Computed values

P42/nmc HfO2 containing 6.25 cation% Al, 3.12 cation% Ce and compensating vacancies on 1.56% of O sites, relaxed lattice parameters and positions (zero stress), one Hf29Al2CeO63 SQS, no configurational averaging by r2SCAN+rVV10 (remark: this method missed its lab check; the tetragonal cell is distorted, and is tetragonal only on average) → mean static dielectric constant at fixed strain 29.3, lowest principal low-frequency permittivity at constant strain, electronic plus ionic 19.9, intermediate principal value of the clamped static dielectric tensor 31.5, maximum principal value of the clamped static dielectric tensor (constant strain) 36.3
HfO2 (space group Pca21), interstitial O next to interstitial O, in its lowest form at each charge by HSE (remark: not checked against measurements) → ΔE_form at ε_vol = -1.5% (hydrostatic), q = +2, EF at VBM 368 meV, ΔE_form at ε_vol = +1.5% (hydrostatic), q = +2, EF at VBM -367 meV, change in defect formation energy at -2% biaxial strain in the (001) plane for charge state +2, with the Fermi level at the VBM 599 meV, change in defect formation energy at +2% biaxial strain in the (001) plane for charge state +2, with the Fermi level at the VBM -552 meV, formation energy relative to the unstrained crystal at -1% strain under [100] uniaxial stress, charge +2, Fermi energy at the valence band edge 133 meV, formation energy relative to the unstrained crystal at +1% strain under [100] uniaxial stress, charge +2, Fermi energy at the valence band edge -126 meV
bare (111)-oriented copper surface, ordered monolayer of the phosphonic acid C12H24F3O3P (R-PO(OH)2 → RPO3H* + ½ H2, R = 12,12,12-trifluorododecyl), coverage 3.04 molecules nm⁻², 1 per surface cell by rev-vdW-DF2 (remark: this kind of calculation missed its lab check) → d_SAM (top uncoated-surface atom to top adsorbate atom, excl. H) 12.5 Å
the reaction AlH(CH3)2Br* + TiBr3* → Al(CH3)2Br* + TiHBr3* on Al-terminated Al3Ti(110) by harmonic transition-state theory on optB88-vdW//rev-vdW-DF2 (remark: the same calculation in rev-vdW-DF2 missed its lab check on barriers; an adsorbate has partly split; the path may rise further; only an estimate, as no saddle converged; further bonds break past the saddle) → 300 °C reverse rate constant per site at unit coverages, log10(k/s⁻¹) 5.7
the reaction cyclo[CH2CH2CH2CH2CH2CH]* → cyclo[CH2CH2CH2CH2CHCH]* + H* on Al-terminated RuAl(100) by optB88-vdW//rev-vdW-DF2 (remark: the same calculation in rev-vdW-DF2 missed its lab check) → ETS − EIS, with the adsorbed reactant as initial state 1.15 eV
amorphous In-Zn oxide (In:Zn = 2:1), In atom (neighbours O at 2.01, 2.10, 2.11 and 2.15 Å; nearest metal In at 3.33 Å; 2.13 Å from the defect) at an O vacancy (charge +2; the missing O was bonded to 3 In; nearest metals In at 2.1 Å, In at 2.6 Å, In at 3.4 Å, In at 3.5 Å and In at 3.5 Å) by HSE06 on r2SCAN geometries (remark: such values missed their lab check, which had only other elements; a learned potential made the glass) → ¹¹⁵In nuclear quadrupole coupling constant (C_Q) 367 MHz, quadrupole asymmetry parameter η 0.34
CoSi (space group P213), (201) surface, outer planes as cut: Si/Si/Si/Si at depths of 0.0/0.3/0.6/0.9 Å by r2SCAN+rVV10//rev-vdW-DF2 (remark: not checked against measurements) → work function Φ 4.8 eV [expt.: CoSi (P213): work function = 4.87 eV (polycrystal)]
carbon-bridged OSG (SiCOH) with bridging CH2:O = 1:3 (model Si32C16O48H32), one CO molecule, at one cell's bottleneck, in a ring of 12 Si, 3 C and 9 O atoms, centred 1.73 Å from the nearest atom of the undisturbed glass, closest contact C to H 2.29 Å by r2SCAN+rVV10 (remark: the glass is a bond-switching model) → jump length across the barrier 7.1 Å, maximum displacement of any glass atom between the initial and final states of the hop 0.5 Å, diffusion barrier of that individual hop from its less stable site, with coarser settings 0.34 eV, ΔE‡ for that one hop from the deeper to the shallower site (coarser settings) 0.41 eV
pristine p(2×2) Si(100) with tilted dimers versus an amorphous SiO2 surface with a coverage of 4.1 OH per nm², initial uptake of PCl3 with no inhibitor, 10 Pa precursor partial pressure by transition-state theory on rev-vdW-DF2//r2SCAN+rVV10 (no better than guessing on published processes) (remark: this method missed its lab check on sticking probabilities; first steps on ideal surfaces, not a film's selectivity; one patch of a glass that a learned potential made; the slab has a lower form; this approach missed its lab check on selectivity; uptake on bare Si may be too high) → log10 of the ratio of the uptake rate on bare Si to that on SiO2 at 400 °C 9.8, log10 of the ratio of the uptake rate on bare Si to that on SiO2 at 500 °C 9.0, log10 of the ratio of the uptake rate on bare Si to that on SiO2 at 600 °C 8.1
ferroelectric LiTaO3 (space group R3c), W on Ta's site by r2SCAN with HSE06 band edges (remark: such peaks were too low in GaN) → photoluminescence peak energy for radiative recombination of a valence-band hole with the defect in charge state 0 3.20 eV
wurtzite AlN with Sr on 8.33% of the cation sites and Zr on 8.33% of the cation sites, stress-free, one quasi-random Al40Sr4Zr4N48 cell by r2SCAN+rVV10 → longitudinal wave velocity along the c axis at constant electric displacement 9.20 km s⁻¹
NH2/NH-terminated β-Si3N4(0001) with 6.0 NH2 nm⁻² and 6.0 NH nm⁻², Si atom (bonded to 3 Cl and Si, and to N of the surface) of intact adsorbed Si2Cl6, surface coverage 0.67 nm⁻² by PBEsol ΔSCF on r2SCAN+rVV10 geometries (remark: not checked against measurements) → ΔEB(Si 2p3/2) relative to Si coordinated by 3 Cl and one Si in Si2Cl6 gas -2.62 eV
H at an interstitial site in amorphous In-Ga oxide (In:Ga = 1:2 at. ratio), sample #5, 180 atoms by r2SCAN + transition-state theory (remark: a learned potential made the glass; not checked against measurements) → ratio of proton to deuteron diffusivity at 100 °C 2.4, ratio of proton to deuteron diffusivity at 200 °C 2.1, ratio of proton to deuteron diffusivity at 300 °C 1.9, ratio of proton to deuteron diffusivity at 400 °C 1.8
reaction Rh(CH2CHCHCH2)(Cp)* + O* → Rh(cyclo[CCHCHCHCH])(CH2CHCHCH2)* + OH* on Rh(111) by harmonic transition-state theory on rev-vdW-DF2 (remark: this method missed its lab check on barriers) → log10(kf/s⁻¹) at 200 °C, per site at unit coverages 0.7, log10(kf/s⁻¹) at 300 °C, per site at unit coverages 2.8, log10(kf/s⁻¹) at 400 °C, per site at unit coverages 4.3, 300 °C reverse rate constant per site at unit coverages, log10(k/s⁻¹) -2.2
Mo (110), bare, butylphosphonic acid adsorbed, 1.12 nm² of surface per supercell by transition-state theory on rev-vdW-DF2//r2SCAN+rVV10 (remark: this method missed its lab check on desorption) → Arrhenius parameter Ea of molecular desorption at 250 °C 1.75 eV, log10 of the rate constant for non-dissociative desorption in s⁻¹ at 150 °C -1.8, log10 of the rate constant for non-dissociative desorption in s⁻¹ at 250 °C 2.2, log10 of the rate constant for non-dissociative desorption in s⁻¹ at 350 °C 4.9, log10 of the rate constant for non-dissociative desorption in s⁻¹ at 450 °C 6.8
O vacancy in amorphous In–Ga–Zn–O with a cation ratio In:Ga:Zn of 2:1:1, averaged over sites by HSE (remark: a learned potential made the glass; probably too shallow; leaves out levels buried in the valence band, so may be too shallow; some of its traps are shallow in r2SCAN, and may ionise in a larger cell) → EKS − E_CBM for the filled defect level, q = 0 -1.26 eV